Computed values

bare TiN(100), surface Ti atom (bonded to 5 N, and to N of the adsorbate; 0.1 Å below the adsorbate-free surface's top heavy atom) beside intact adsorbed trisilylamine, coverage 0.86 per nm²
functional: RPBE ΔSCF on r2SCAN+rVV10 geometries
remark: its lab check passed, but had no case like this; at best metastable, as a reacted form is lower
Ti 2p3/2 core-level shift with respect to the substrate line: -0.09 eV

clean C54 TiSi2(001) surface, surface Ti atom (bonded to 6 Si, and to O and N of the adsorbate; 0.1 Å above the adsorbate-free surface's top heavy atom) beside intact adsorbed NO, at a coverage of 0.64/nm²
functional: r2SCAN ΔSCF on r2SCAN+rVV10 geometries
remark: its lab check passed, but had no case like this; the thin slab distorts; the surface is metastable, as it has a lower form; at best metastable, as a reacted form is lower
Ti 2p3/2 core-level shift with respect to the substrate line: 0.85 eV
Ti 2p3/2 XPS shift due to initial-state effects, measured from the substrate's own peak: 1.06 eV
ΔBE_final(Ti 2p3/2) vs. substrate peak: -0.21 eV

bare Ru(0001), Ti atom (in C4H12N2Ti; bonded to 2 N, and to 4 Ru of the surface) of the adsorbed product of the step Ti(NMe2)3* → Ti(NMe2)2* + NMe2* (earlier: Ti(NMe2)4 dissociates at its bond to NMe2), coverage 0.99 per nm²
functional: r2SCAN ΔSCF on r2SCAN+rVV10 geometries
remark: not checked against measurements; the product may have lower forms; less sure for a transition metal in a compound
core-level Ti 2p3/2 binding-energy shift (relative to Ti bonded to 4 N in gaseous Ti(NMe2)4, after adding the adsorbate-free surface's work function): -1.27 eV
initial-state part of the Ti 2p3/2 shift (relative to Ti bonded to 4 N in gaseous Ti(NMe2)4, after adding the adsorbate-free surface's work function): 1.60 eV
final-state (screening) part of the Ti 2p3/2 shift (relative to Ti bonded to 4 N in gaseous Ti(NMe2)4, after adding the adsorbate-free surface's work function): -2.87 eV

bare NiAl(110), Ti atom (bonded to 4 N, and to 2 Ni of the surface) of intact adsorbed Ti(NMe2)4, coverage 1.08 per nm²
functional: RPBE ΔSCF on r2SCAN+rVV10 geometries
remark: not checked against measurements; less sure for a transition metal in a compound
core-level Ti 2p3/2 binding-energy shift (relative to Ti bonded to 4 N in gaseous Ti(NMe2)4, after adding the adsorbate-free surface's work function): -0.53 eV

MgO with a hydroxylated (111) face carrying bridging OH at an areal density of 13.1 nm⁻², Ti atom (bonded to 4 Cl, and to O of the surface) of intact adsorbed TiCl4, at a coverage of 1.09/nm²
functional: PBEsol ΔSCF on r2SCAN+rVV10 geometries
remark: not checked against measurements; a bond of the surface opens; less sure, as electrons probably drifted into a level that the hole pulls down; less sure for a transition metal in a compound
Ti 2p3/2 CLS relative to Ti coordinated to 4 Cl in an isolated TiCl4 molecule: -4.53 eV

surface-hydroxylated anatase TiO2(001) (4.7 OH_t/nm²), Ti atom (in C4H13N2OTi; bonded to 2 N and O, and to 2 O of the surface) of the adsorbed product of the step O-Ti(NMe2)3* + H2O → O-Ti(NMe2)2(OH)* + HNMe2 (earlier: Ti(NMe2)4 binds at O-H and loses NMe2 as HNMe2), at a coverage of 0.78/nm²
functional: HSE06 ΔSCF on r2SCAN+rVV10 geometries
remark: not checked against measurements; the real surface's full reconstruction is left out; the product may have lower forms; less sure for a transition metal in a compound
core-level Ti 2p3/2 binding-energy shift (relative to Ti bonded to 4 N in gaseous Ti(NMe2)4): 1.18 eV

bare Mo(110) surface, Ti atom (in Cl2Ti; bonded to 2 Cl, and to 4 Mo of the surface) of the adsorbed product of the step TiCl3* → TiCl2* + Cl* (earlier: TiCl4 dissociates at its bond to Cl), at a coverage of 0.89/nm²
functional: PBEsol ΔSCF on r2SCAN+rVV10 geometries
remark: not checked against measurements; the product may have lower forms; less sure for a transition metal in a compound
work-function-corrected Ti 2p3/2 binding energy shift vs. Ti with 4 bonded Cl neighbours in TiCl4 vapour (Φ of the adsorbate-free surface added): -5.94 eV

am-SiO2 with a surface OH concentration of 4.1 per nm², Ti atom (bonded to 4 I, and to 2 O of the surface) of intact adsorbed TiI4, at a coverage of 0.69/nm²
functional: r2SCAN ΔSCF on r2SCAN+rVV10 geometries
remark: not checked against measurements; one small patch, and a learned potential made the glass; the surface is metastable, as it has a lower form; less sure for a transition metal in a compound
core-level Ti 2p3/2 binding-energy shift (relative to Ti bonded to 4 I in gaseous titanium tetraiodide): -0.68 eV
initial-state part of the Ti 2p3/2 shift (relative to Ti bonded to 4 I in gaseous titanium tetraiodide): 0.08 eV
final-state (screening) part of the Ti 2p3/2 shift (relative to Ti bonded to 4 I in gaseous titanium tetraiodide): -0.76 eV

HfO2(-111) (monoclinic, hydroxylated, 2.3 terminal OH nm⁻² + 2.3 bridging OH nm⁻²), Ti atom (in Cl3Ti; bonded to 3 Cl, and to 2 O of the surface) of the adsorbed product of the step O-H* + TiCl4 → O-TiCl3* + HCl, at a coverage of 0.76/nm²
functional: PBEsol ΔSCF on r2SCAN+rVV10 geometries
remark: not checked against measurements; the product may have lower forms; less sure, as electrons probably drifted into a level that the hole pulls down; less sure for a transition metal in a compound
Ti 2p3/2 CLS relative to Ti coordinated to 4 Cl in an isolated TiCl4 molecule: -2.29 eV

bare, unpassivated (110) RuAl, Ti atom (bonded to 4 I, and to 2 Ru and 2 Al of the surface) of intact adsorbed TiI4, at a coverage of 1.00/nm²
functional: r2SCAN ΔSCF on r2SCAN+rVV10 geometries
remark: not checked against measurements; partly dissociated, with a bond stretched by over 18%; at best metastable, as a reacted form is lower; less sure for a transition metal in a compound
core-level Ti 2p3/2 binding-energy shift (relative to Ti bonded to 4 I in gaseous titanium tetraiodide, after adding the adsorbate-free surface's work function): -4.02 eV
initial-state part of the Ti 2p3/2 shift (relative to Ti bonded to 4 I in gaseous titanium tetraiodide, after adding the adsorbate-free surface's work function): -1.33 eV
final-state (screening) part of the Ti 2p3/2 shift (relative to Ti bonded to 4 I in gaseous titanium tetraiodide, after adding the adsorbate-free surface's work function): -2.69 eV